First-principles data

rev-vdW-DF2 predicts that O3* on O-precovered Ir(211), 9.1 O nm⁻² (1.09 nm² cell) (remark: the layer rearranges into a higher form than its reference, and a lower one may exist; an adsorbed state may be short-lived; it may split as it lands; the layer has a lower arrangement that the search missed; the search may have missed a lower arrangement of the layer) has a Bader charge on the adsorbate (net) of -0.62 e, a work-function difference between the surface with and without the adsorbate of -0.07 eV and a highest harmonic wavenumber of the adsorbate of 936 cm^-1. r2SCAN gives fluorine trapped by the silicon vacancy in WSi2 in I4/mmm (remark: not checked against measurements) a log10 of the vacancy-to-host-atom ratio at which half of the fluorine is trapped at 100 °C of -58.0, a log10 of the vacancy-to-host-atom ratio at which half of the fluorine is trapped at 400 °C of -32.2 and a log10 of the vacancy-to-host-atom ratio at which half of the fluorine is trapped at 800 °C of -20.3. HSE06 predicts that the Te-Se pair (Te_Si–Se_Si) in diamond cubic Si (charge +1, spin 1/2, about C3v symmetry, nucleus: Te with 3 Si at 2.57 Å, part of the defect, 4.08 Å from the atom with the most spin) (remark: probably depends on the cell's size; sensitive to the k-mesh; the isotropic part lacks core polarization; in a test radical the isotropic part was over 25% off the all-electron value) has an isotropic hyperfine constant a_iso of tellurium-125 of -468 MHz and an anisotropic ¹²⁵Te hyperfine constant b (A∥ = a + 2b) of -5.60 MHz. transition-state theory on RPBE//r2SCAN+rVV10 gives the etch step (*N)2Si(OH)2 + H2O(g) + H2O(g) → (*N)Si(OH)3 + *NH + H2O(g) (H2O breaking the Si-N back bond, with a second H2O as the proton's relay; once the site has reacted with 1 H2O) on (10-10) surface of β-Si3N4 terminated by NH2 (4.5 nm⁻²) and NH (4.5 nm⁻²) (1.32 nm² cell) (remark: r2SCAN+rVV10 missed its lab check on barriers) a log10 of the rate constant in s⁻¹ for reaction from the adsorbed state at 25 °C of -33.5, a log10 of the rate constant in s⁻¹ for reaction from the adsorbed state at 250 °C of -14.4 and a log10 of the rate constant in s⁻¹ for reaction from the adsorbed state at 600 °C of -4.3. HSE06 ΔSCF on r2SCAN geometries predicts that the vacancy-F pair (Vac_Ge–F_O) in quartz-type GeO2 (charge -3, atom: Ge with 1 F at 1.72 Å and 3 O at 1.74 to 1.75 Å, 1.7 Å from the defect) (remark: such values missed their lab check; an unsure alignment) has a change in germanium 2p binding energy from its perfect-crystal value of -0.85 eV. LDA predicts that a bilayer of α-In2Se3-type Ga2Te3 (fourfold side down) sliding from AbBcA BaAcB to AbBcA CbBaC stacking (sites lettered from the bottom, anions in capitals) (remark: not checked against measurements; a layer's own planes slip at some shifts, so it may keep its form only by symmetry) has an in-plane lattice parameter a constrained to the monolayer value of 4.038 angstrom. r2SCAN ΔSCF on r2SCAN+rVV10 geometries predicts that a surface Hf atom (bonded to 6 O, and to F of the adsorbate; 1.2 Å below the adsorbate-free surface's top heavy atom) beside intact adsorbed SiF4 on hydroxylated m-HfO2(001) slab with 7.6 bridge-bonded OH per nm² of surface (coverage 0.95 per nm²) (remark: its lab check passed, but had no case like this; less sure for a transition metal in a compound) has a Hf 4f7/2 core-level shift with respect to the substrate line of 0.37 eV, an initial-state term of ΔEB(Hf 4f7/2) relative to the substrate line of 0.10 eV and a final-state contribution to the Hf 4f7/2 core-level shift relative to the substrate peak of 0.27 eV. r2SCAN+rVV10 gives a vacuum-separated ZrO2 (-111) slab containing 6 cation layers and constructed from the monoclinic structure (space group P21/c) (bare, doped with 2 Sc for Zr and 1 O vacancy per 44 Å² cell, dopants in the middle layers) (remark: not checked against measurements) a mean change on doping in the bond vectors of cation layer 1, counted from the surface, mean of both faces of 0.04 angstrom, a mean change on doping in the bond vectors of cation layer 2, counted from the surface, mean of both faces of 0.06 angstrom and a mean change on doping in the bond vectors of cation layer 3, counted from the surface, mean of both faces of 0.26 angstrom. DD-PBE0 on HSE06 geometries gives the Zr-Ge pair (Zr_Al–Ge_Al) in wurtzite AlN (charge -1, spin 1/2, about Cs symmetry, nucleus: Al with 4 N at 1.87 to 1.90 Å, 3.01 Å from the atom with the most spin, mean of 2 alike) (remark: the isotropic part lacks core polarization) an isotropic ²⁷Al HFCC of 7.07 MHz and a ²⁷Al anisotropic hyperfine constant b (A∥ = a + 2b) of 0.91 MHz. r2SCAN-D4//ωB97X-D3(BJ) predicts that the homogeneous gas-phase protolytic reaction between Nb(CH3)3Cl2 and HI producing Nb(CH3)3ClI and HCl (remark: the same calculation in ωB97M-V missed its lab check on activation energies) has an activation enthalpy at 298 K relative to the separated reactants on the singlet surface of 44.5 kJ/mol. optB88-vdW//rev-vdW-DF2 predicts that the elementary step Al(CH3)3Br(ads) + ZrBr3(ads) → Al(CH3)2Br(ads) + Zr(CH3)Br3(ads) on Al-terminated D0_23 ZrAl3(110) (remark: this method puts whole depositions too far uphill) has a reaction energy with each species adsorbed separately of -0.95 eV. RPBE//rev-vdW-DF2 gives the dissociation of adsorbed CH3OH into adsorbed CH3O and H on N(CH3)2-precovered Mo(110) (4.5 N(CH3)2 per nm²) (1.12 nm² cell) (remark: the layer rearranges into a higher form than its reference, and a lower one may exist) a reverse reaction barrier with respect to separately adsorbed products of 1.74 eV. binary-encounter-Bethe (BEB) theory on G0W0 levels//ωB97X-D3(BJ) predicts that gaseous GeMeCl2 (name: dichloro(methyl)germanium) (remark: not checked against measurements) has an incident electron energy at maximum ionization cross section of 66 eV. HISS gives O vacancy with added S near the amorphous SiO2/amorphous InGaZnO4 interface (5.6 Å into the amorphous SiO2 from interface 1) (remark: one site in one model; not checked against measurements) a binding energy Eb referenced to an isolated S atom, positive for a bound state, with the defect charge unchanged at +1 of 3.52 eV and a binding energy Eb referenced to an isolated S atom, positive for a bound state, with the defect charge unchanged at 0 of 4.77 eV. optB86b-vdW gives a bilayer of GaSe-type Ga2SeTe (Se-Ga-Ga-Te from the bottom) on GaSe-type Ga2SeTe (Te-Ga-Ga-Se from the bottom) sliding from AbbA BaaB to AbbA CbbC stacking (sites lettered from the bottom, anions in capitals) (remark: not checked against measurements; sensitive to the choice of valence shells) an interlayer binding energy (in AbbA CbbC stacking) of 18.98 meV/Å², an interlayer sliding barrier from the AbbA CbbC stacking of 26.29 meV per unit cell, a sliding barrier per area (out of AbbA CbbC stacking) of 1.961 meV/Å², a sliding barrier out of AbbA BaaB stacking of 12.94 meV per unit cell and a peak interlayer shear stress (out of AbbA CbbC stacking) of 416 MPa. RPBE gives Pt diffusion along the (10-11)[1-210] symmetric tilt grain boundary in hcp Ru (remark: the same calculation in r2SCAN missed its lab check) a relative energy of substitutional Pt, referenced to the most stable Pt state there of 0.00 eV and a ΔE(Pt_Ru–V_Ru) vs. the lowest-energy Pt configuration there of 1.60 eV.